DFT results

Crystal & Symmetry & System & Method & Remark & Result \\
\hline
zircon-type ZrSiO$_4$ & - & $\mathrm{Pt_{Si}}$ defect, optimal growth conditions for doping, Pt at 0 eV and Si at -7.11 eV on a chemical-potential scale where the pure elements are 0 & r2SCAN with HSE06 band edges & not checked against measurements & formation energy with Fermi level in mid gap 3.92 eV \\
GaN(0001), with three Cl for every four top Ga atoms & - & etch step *GaCl2 + *N + HF(g) + HF(g) → *GaCl2-F + *N-H + HF(g), where F is shared with Ga and Ga (HF splitting its H-F bond over GaCl2 and N, with a second HF as the proton's relay), 1.05 nm² cell & ωB97M-V//r2SCAN+rVV10 & not checked against measurements; a higher saddle may lie on the way; other bonds change too; the polar slab has an unscreened field; the product isn't quite the equation's; the saddle covers only a later part of the step; the saddle covers only part of the step & reverse barrier (from an intermediate) 0.84 eV \\
adsorbate-free 4H-SiC(11$\bar{2}$0) surface & - & surface C atom (bonded to 3 Si, and to Si of the adsorbate; level with the adsorbate-free surface's top heavy atom) beside reacted SiH4 (split into SiH3 (on C) and H (on Si)), adsorbed at a surface density of 0.93 × 10¹⁴ per cm² & r2SCAN+rVV10 & other products may be lower & shortest bond length C-Si 1.84 Å; longest bond length C-Si 1.93 Å; bond length C-Si (to the adsorbate) 1.84 Å \\
bilayer of WSiGeN4 (N-Ge-N-W-N-Si-N from the bottom) on WSi2N4 in AbBcBbA BaAcAaB stacking & - & site order bottom to top, uppercase = anion, coherently strained layers & optB86b-vdW & not checked against measurements & valence band maximum relative to the vacuum above -4.614 eV; conduction band minimum relative to the vacuum above -3.363 eV \\
aqueous conversion of [WO(C2H3O2)(OH)2(H2O)2] (distorted octahedral, doublet, ligand bound by 1 carboxyl O) to [WO(C2H4O2)(OH)3] (trigonal bipyramidal, doublet, ligand bound by 1 carboxyl O, protonated at carboxyl O) & - & balanced by liquid water; ligand, in any protonation state: acetate & PBE0-D3(BJ)/SMD//B3LYP-D4 with no outer waters & not checked against measurements & standard Gibbs energy change at 25 °C 4.9 kJ/mol \\
ferroelectric orthorhombic (Pca2_1) Hf$_{0.5}$Zr$_{0.5}$O$_2$(001) sandwiched between CoAl(110) electrodes under short-circuit conditions & - & 8 cation planes thick, ordered alloy, CsCl-type CoAl strained to fit the film, abrupt single-domain model, polarization counted from cubic fluorite, polarized from bottom to top, with one O vacancy in the outermost layer at the bottom interface, one per 79 Å², neutral cell, planes counted from the interface that the polarization points away from & r2SCAN+rVV10 & not checked against measurements; the electrode is strained by up to 6.9% & out-of-plane polar cation-anion offset in cation plane 2 0.32 Å; out-of-plane polar cation-anion offset in cation plane 3 0.33 Å; out-of-plane polar cation-anion offset in cation plane 4 0.33 Å; out-of-plane polar cation-anion offset in cation plane 5 0.34 Å; out-of-plane polar cation-anion offset in cation plane 6 0.35 Å; out-of-plane polar cation-anion offset in cation plane 7 0.36 Å \\
a-SiO$_2$ between two TaN(001) contacts (4.0 extra O/nm²) & - & O atom (bonded to 1 Si at 1.64 Å and 1 Ta at 1.91 Å with an angle of 134°; 2.5 Å from the defect's centre; 2.0 Å into the amorphous SiO2 from the electrode's outer plane) at an O vacancy (3.9 Å into the amorphous SiO2 from the electrode's outer plane) in a stack & PBEsol ΔSCF on r2SCAN geometries & atoms' shifts narrowly missed their lab check; one small model of the interface; the shift's zero is unsure by a few tenths of an eV & core-level O 1s binding-energy shift (relative to the mean line 3 to 5.5 Å from the metal in the amorphous SiO2 without the defect) -1.33 eV; initial-state part of the O 1s shift (relative to the mean line 3 to 5.5 Å from the metal in the amorphous SiO2 without the defect) 0.23 eV; final-state (screening) part of the O 1s shift (relative to the mean line 3 to 5.5 Å from the metal in the amorphous SiO2 without the defect) -1.56 eV \\
amorphous In-Ga-Zn oxide (In:Ga:Zn = 5:1:6) & - & O atom (neighbours Zn at 1.94 Å (which has 3 O), Zn at 1.98 Å (4 O), Zn at 1.98 Å (4 O), In at 2.16 Å (5 O); 3.17 Å from the defect) at an O vacancy (charge +2; the missing O was bonded to 1 In and 2 Zn; nearest metals In at 2.2 Å, Zn at 2.7 Å, Zn at 2.8 Å, Zn at 2.8 Å and Zn at 3.0 Å), 1 eV broadening, energy scale calibrated to ZnO's measured peak & r2SCAN with half a core hole & not checked against measurements; a learned potential made the glass; includes a lasting rearrangement of the glass & peak cross-section of the O K-edge absorption (1st of 2 peaks) 1.05 Mb; peak cross-section of the O K-edge absorption (2nd of 2 peaks) 1.05 Mb \\
gas-phase dissociative electron attachment e⁻ + Ni(CO)3(NCMe) → Ni(CO)2(NCMe)⁻ + CO & - & NCMe: acetonitrile & B2GP-PLYP-D3(BJ)//ωB97X-D3(BJ) & not checked against measurements; the double hybrid and the other functionals disagree & thermochemical threshold energy at 0 K 1.57 eV \\
amorphous GaZnO_x (Ga/Zn = 1/1) & - & O atom (bonded to 1 Ga and 3 Zn; 3.48 Å from the defect) at an O vacancy (charge +2; the missing O was bonded to 2 Ga and 1 Zn; nearest metals Zn at 2.1 Å, Ga at 2.1 Å, Ga at 2.5 Å, Ga at 3.1 Å and Ga at 3.7 Å) & HSE06 on r2SCAN geometries & such values missed their lab check; a learned potential made the glass; includes a lasting rearrangement of the glass & quadrupole coupling C_Q of ¹⁷O -3.24 MHz \\
platinum & Fm$\bar{3}$m & F interstitial at the 60° 1/2⟨110⟩ dislocation, 1/2⟨110⟩(111) slip system, dislocation line along ⟨110⟩, one defect every 8.3 Å along the dislocation & DFT (PBEsol) & the same calculation in r2SCAN missed its lab check in other metals & binding energy to the dislocation (positive if they attract) 2.67 eV \\
bare rutile SnO$_2$(110) & - & ordered monolayer of the phosphonic acid C11H25O3P (R-PO(OH)2 → RPO3H* + H*, R = undecyl, H* on a surface anion), 3.11 molecules/nm², 2 per cell & rev-vdW-DF2 & this kind of calculation missed its lab check; sensitive to the slab's thickness; such tilts were far too large; a proton has passed between the heads, so the equation gives their average form & mean tilt of the tails from the surface normal 56.5 degrees \\
polar orthorhombic (Pca21) HfO2 with Sc on 12.5% of the cation sites and compensating vacancies on 3.12% of the O sites & - & (111) film at +2% biaxial strain, one quasi-random Hf28Sc4O62 cell, uniform polarization reversal with the polar and spacer layers swapping roles & r2SCAN meta-GGA & not checked against measurements & switching barrier 48.2 meV per formula unit; energy of the reversed state relative to the start, with the dopants left in place 23.0 meV per formula unit; spontaneous polarization (half the charge switched along c) 40.5 μC/cm² \\
amorphous InGaZnO_x (In/Ga/Zn molar ratio 1/3/6) & - & O atom (bonded to 2 Ga and 2 Zn; 2.99 Å from the defect) at an O vacancy holding one H (charge -1; as H on metal; the missing O was bonded to 2 Ga and 2 Zn; nearest metals Zn at 1.8 Å, Zn at 2.2 Å, Ga at 2.7 Å, Ga at 3.1 Å and Ga at 3.4 Å) & r2SCAN meta-GGA & not checked against measurements; a learned potential made the glass; it may ionize in a larger cell; metals trap two of the electrons, and in HSE06 such forms are almost never as stable as charge +1; without the cell's charged background, about 0.2 eV higher per unit of positive charge; with the core hole its sign may differ & initial-state O 1s binding-energy shift (relative to its element's mean in the defect-free film) 0.73 eV; initial-state O 1s binding-energy shift (relative to the same atom without the defect) -0.10 eV \\
AlN(10$\bar{1}$0) surface with every top-layer Al capped by one NH$_2$ and every top-layer N capped by one H & - & reaction N-H* + N-Hf(NH2)3* → (N)2Hf(NH2)2* + NH3 (condensation; following N-H* + HfCl4 → N-HfCl3* + HCl and then N-HfCl3* + NH3 → N-HfCl2(NH2)* + HCl and then N-HfCl2(NH2)* + NH3 → N-HfCl(NH2)2* + HCl and then N-HfCl(NH2)2* + NH3 → N-Hf(NH2)3* + HCl; the grafted Hf is bonded to one NH and one NH2 of the surface), lateral cell area of 0.93 nm² & ωB97M-V//r2SCAN+rVV10 & not checked against measurements; the path ends above the lowest product, and the step's own rise may be far lower & overall barrier (largest rise from any state to a later one, desorption included) 1.57 eV \\
corundum (aluminum oxide) & - & $\mathrm{H_{i}}$-$\mathrm{F_{O}}$ associate, total magnetization (μB): 1 for q = -1, 0 for q = -2, metastable minimum for q = -1 & r2SCAN + one-dimensional multiphonon theory with HSE06 coupling & one charge is never the lowest (negative U); it has rearranged away from the named sites; such values missed their lab check badly, and real capture can be far faster & direct multiphonon capture cross-section at 300 K (electron capture at charge -1) 2.6e-19 cm² \\
the reaction Al(CH3CH(CH2)CH3)3* → Al(CH3CH(CH2)CH3)2* + CH3CH(CH2)CH3* on Al/Sc-terminated Al3Sc(111) precovered with 2.5 (Cp) per nm² & - & 2.03 nm² cell & harmonic transition-state theory on r2SCAN+rVV10//rev-vdW-DF2 & the same calculation in rev-vdW-DF2 missed its lab check on clean surfaces' barriers; the surface itself rearranges; any barrier to entering the layer is left out; may be too fast, as any rise to the separated fragments isn't counted & log10 of the reaction probability per collision from the gas (300 °C, if the layer doesn't block it) -6.2 \\
wurtzite zinc oxide & P6$_3$mc & $\mathrm{In_{Zn}}$-$\mathrm{Ag_{Zn}}$ associate, minimum-energy configuration at every charge state & r2SCAN meta-GGA & not checked against measurements & lowest principal value of the elastic dipole (positive if it expands the crystal) (charge 0) 12.6 eV; middle principal value of the elastic dipole (positive if it expands the crystal) (charge 0) 14.3 eV; highest principal value of the elastic dipole (positive if it expands the crystal) (charge 0) 14.3 eV \\
germanium telluride & R3m & polar rhombohedral structure, in compression along [0001], other stresses relaxed & r2SCAN meta-GGA & past the first instability in r2SCAN & transverse strain (along [2-1-10], at 20% compressive strain) 6.0 %; transverse strain (along [2-1-10], at 22% compressive strain) 6.9 %; transverse strain (along [2-1-10], at 24% compressive strain) 7.8 %; transverse strain (along [2-1-10], at 26% compressive strain) 8.8 %; transverse strain (along [2-1-10], at 28% compressive strain) 9.8 %; transverse strain (along [2-1-10], at 30% compressive strain) 10.9 % \\
Zn on Ta's site in amorphous Ta50N32O18 & - & mean over sites & RPBE on r2SCAN geometries & not checked against measurements; a learned potential made the glass & substitution energy (against bulk Zn and bulk Ta) 1.04 eV \\
bilayer of WSiGeN4 (N-Si-N-W-N-Ge-N from the bottom) in AbBcBbA CbBaBbC stacking & - & stacking listed bottom to top, anions in uppercase & rev-vdW-DF2 & not checked against measurements & valence band maximum relative to the vacuum above -5.721 eV; conduction band minimum relative to the vacuum above -4.529 eV \\
F_i near the a-Al$_2$O$_3$/a-InGaZn$_4$O$_7$ interface & - & 0.1 Å deep in the a-Al$_2$O$_3$ layer measured from interface 1, with bonds to 1 Al and 1 Zn when charged +1, and to 2 Al when charged -1 & r2SCAN meta-GGA & one site in one model; includes a wider rearrangement of the stack; involves a charge at which the stack's own anions bond to each other; the defect moves or rebonds away from this site; not converged with the cell's size; the same calculation in HSE06 missed its lab check & effective correlation energy U (charge 0) 0.42 eV \\
amorphous InZnO_x (In/Zn = 5/1) & - & O atom (bonded to 4 In; 3.00 Å from the defect) at an O vacancy (charge +2; the missing O was bonded to 4 In; nearest metals In at 2.3 Å, In at 2.7 Å, In at 2.7 Å, In at 2.8 Å and In at 3.4 Å) & LAK on r2SCAN geometries & such values missed their lab check; a learned potential made the glass & quadrupole coupling C_Q of ¹⁷O 1.80 MHz \\
rutile TiO2 & P42/mnm & Os on Ti's site, net spin 3 μB at charge +1 and 2 μB at charge 0 & HISS & depends on the cell's size; from an extrapolated curve; such barriers missed their lab check, and real ones can be far lower & classical capture barrier from the configuration-coordinate curves (electron capture at charge +1) 0.06 eV \\
wet-etch step in which HF and H$_3$O⁺ in water jointly break the V-O bond of the V$_2$O$_5$ cluster model VO(OH)$_2$-OVO(OH)$_2$ & - & 3 extra explicit H2O, [preassociated etchant] = 1 M, via initial coordination of the entering group to the metal & ωB97M-V/SMD//B3LYP-D4 & this method missed its lab check; includes the metal's uptake of water; the metal may hold too few waters; forms with a further bridge, which can be much lower, were left out & Gibbs energy of the intermediate relative to the separated reactants (with the bond whole and a new group other than water on the metal, 25 °C) 11.0 kJ/mol \\
amorphous In-Zn oxide (In:Zn = 2:1) & - & O atom (bonded to 3 In; 3.99 Å from the defect) at an O vacancy (charge +2; the missing O was bonded to 3 In; nearest metals In at 2.0 Å, In at 2.3 Å, Zn at 3.3 Å, In at 3.3 Å and In at 3.6 Å) & r2SCAN meta-GGA & not checked against measurements; a learned potential made the glass; the structure isn't a minimum in HSE06; includes a lasting rearrangement of the glass; without the cell's charged background, about 0.2 eV higher per unit of positive charge; with the core hole its sign may differ & initial-state O 1s binding-energy shift (relative to its element's mean in the defect-free film) -0.41 eV; initial-state O 1s binding-energy shift (relative to the same atom without the defect) -0.23 eV \\
Si-doped polar orthorhombic Hf$_{0.75}$Zr$_{0.25}$O$_2$ (Pca2₁) with Si on 6.25% of cation sites & - & unstressed, one Hf$_{23}$Zr$_7$Si$_2$O$_{64}$ SQS, uniform polarization inversion, SA-type oxygen displacement across the cation planes, Pbcm structure on the path & r2SCAN meta-GGA & the same calculation in r2SCAN+rVV10 missed its lab check; real films switch at far lower fields & intrinsic coercive field from the path's steepest slope (forward) 20.0 MV/cm; intrinsic coercive field from the path's steepest slope (backward) 20.2 MV/cm \\
CH$_2$ on CH$_2$CHCH$_2$-precovered Rh(111) (3.0 CH$_2$CHCH$_2$/nm²) & - & lateral cell area: 1.01 nm² & rev-vdW-DF2 & - & shortest bond from adsorbate C to surface Rh 2.01 Å; shortest bond from adsorbate H to surface Rh 1.79 Å; longest C-H bond length within the adsorbate 1.22 Å \\
HCOOH adsorbed on Ru(0001) precovered with 2.9 CH2CHCH2 per nm² & - & 1.02 nm² cell & RPBE//rev-vdW-DF2 & the same calculation in rev-vdW-DF2 missed its lab check on clean surfaces & adsorption energy (negative if bound) 0.04 eV; change in adsorption energy from the clean surface (positive if weaker) 0.23 eV \\
a-La$_2$O$_3$ & - & reaction La-O + NH3 → La-NH2 + H-O of one molecule with one La-O bond, at one representative 2.36 Å La–O bond, attacked La coordinated by 6 O, leaving O by 4 La at 100°, 120° and 133° to that bond & r2SCAN+rVV10 & not checked against measurements; a learned potential made the glass; other bonds change too; the search is unsure in glasses with a metal & energy of the molecule beside the bond before it reacts (relative to the free gas and the empty glass) 0.23 eV \\
Mo-doped α-Ga$_2$O$_3$ (R-3c) with 6.25% of the Ga sites substituted (2.6×10²¹ cm⁻³) & - & without spin-orbit coupling, periodic arrangement of neutral dopant atoms, undoped bulk r2SCAN cell dimensions & HSE06 on r2SCAN geometries & not checked against measurements & band velocity relative to the undoped band's (corrected for the array's band folding, conduction band, at the level that one electron per dopant would reach) 0.90; spectral weight kept by the unfolded band (conduction band, at the level that one electron per dopant would reach) 84 %; share of the band on Mo (conduction band, at the level that one electron per dopant would reach) 8.6 %; share of the band on the replaced atom before doping (conduction band, at the level that one electron per dopant would reach) 3.2 % \\
ZrO$_2$($\bar{1}$11) (monoclinic, hydroxylated, bridging OH at 4.5 nm⁻²) & - & surface O atom (bonded to H and Zr, and to Al of the adsorbate; 0.9 Å above the adsorbate-free surface's top heavy atom) beside intact adsorbed AlEt3, adsorbed at a surface density of 0.75 × 10¹⁴ per cm² & PBEsol ΔSCF on r2SCAN+rVV10 geometries & its lab check passed, but had no case like this; a bond of the surface opens & core-level O 1s binding energy (from the vacuum level of the adsorbate-free surface, calibrated to one measured line) 536.47 eV; core-level O 1s binding-energy shift (relative to the substrate's own line) 1.64 eV \\